{"formula": "RhAsTe", "case": "slab cut parallel to the (001) plane, ~12 Å thick", "xc": "HISS", "calculated band gap [eV]": 0.76}
{"formula": "Ti3TaIn2", "sg": "P4/mmm", "case": "(110) surface, 4.6 Å film", "xc": "hybrid DFT (HSE06)", "calculated band gap [eV]": 0.00}